DFT results

Formula	Symmetry	Case	Theory	Remark	CBM effective mass [mₑ]	experiment
InGa₂Al₂P₅	R3m, No. 160	+3% biaxial strain in the (11-20) plane, other dimensions held	DFT (PBE)	-	0.09	-
KTaO₃	R3m, No. 160	-	DFT (r2SCAN)	-	0.43	KTaO3 (perovskite, Pm-3m): electron mass 0.8 m_e (density-of-states, Seebeck coefficient)
In₂GaAlS₆	P6̄m2, No. 187	at 2 GPa	LAK	-	0.22	-
W2Mo2SeTe7	Pm	-	GLLB-SC	doubtful	0.56	-
spinel Y2CdS4	Fd-3m	+1.5% biaxial strain in the (001) plane	DFT-LDA	-	0.20	-
ordered Sn₀.₅Si₀.₅O₂	R3̄m, No. 166	at 4 GPa	r²SCAN+rVV10	-	0.59	-
Ca₂BiNbO₆	I4/m, No. 87	-	DFT (PBEsol)	-	0.62	-
BaAl₂HfO₆	Imm2, No. 44	-	RPBE	-	1.66	-
ordered MoS₁.₇₅Se₀.₂₅	P3m1, No. 156	-0.5% biaxial strain in the (0001) plane	optB88-vdW	-	0.62	-
Y3BiO4Se2	Amm2	-0.5% biaxial strain in the (010) plane	DFT-LDA	-	0.95	-
Mg8S4Se3Te	P3m1	+2.25% biaxial strain in the (0001) plane, other dimensions held	DFT (PBE)	-	0.22	-
Ga₂InN₃	R3, No. 146	+0.8% uniaxial strain along [0001]	DFT (r2SCAN)	-	0.12	-
InGaSeTe	P6₃mc, No. 186	-	r²SCAN+D3(BJ)	-	0.11	-
ordered Mg₀.₂₅Zn₀.₇₅S	Cm, No. 8	-	DFT (PBE)	-	0.19	-
Li2AgCl3	Immm	-	r²SCAN+D3(BJ)	-	0.46	-
Pb₂ZrHfO₆	I4mm, No. 107	-	DFT (PBE)	-	0.33	-
Ge₂Sn₃SiN₈	Pm, No. 6	-0.75% biaxial strain in the (100) plane	DFT (PBE)	-	0.19	-
Ga₂Al₂PAs₃	Cm, No. 8	-2% uniaxial strain along [100]	DFT (PBE)	-	0.10	-
ordered Mg₀.₅Zn₀.₅O	R3̄m, No. 166	+1.2% shear strain between [11-20] and [1-100]	DFT (PBE)	-	0.27	-
Y₃TaO₇	Cmcm, No. 63	+2% biaxial strain in the (001) plane, other dimensions held	DFT (PBE)	doubtful	1.02	-
ordered MoS₁.₅Se₀.₅	-	freestanding sheet, +0.75% uniaxial strain along a shortest lattice vector	SCAN	-	0.44	-
Ba2S3	I41md	+4.5% uniaxial strain along [001], other dimensions held	DFT (PBEsol)	-	0.63	-
PbAl₂HfO₆	P4/mmm, No. 123	-	DFT (PBEsol)	-	0.48	-
Ba₂ZrSnO₆	P4/mmm, No. 123	-0.5% uniaxial strain along [100]	rSCAN	-	0.33	-
MgHfTa₂O₈	C2, No. 5	-	DFT (PBE)	doubtful	1.28	-
scheelite-type PbWO₄	-	at 6 GPa	DFT (PBE)	-	1.00	-
HfSiC2	P3m1	-	DFT (PBE)	-	0.77	-
MgInAlO₄	Imma, No. 74	+2% uniaxial strain along [001], other dimensions held	DFT (PBEsol)	-	0.29	-
ordered HfS₁.₂Se₀.₈	Cm, No. 8	-	DFT (r2SCAN)	doubtful	0.56	-
LaH2Cl	P6/mmm	-	DFT (PBE)	-	0.83	-
Zn₆SSe₅	P3m1, No. 156	-	AM05	-	0.12	-
Nb₂O₅	Pmm2, No. 25	+3% biaxial strain in the (001) plane	DFT (PBE)	-	0.56	unstrained Nb2O5 (phase not stated): electron mass 3 m_e (density-of-states)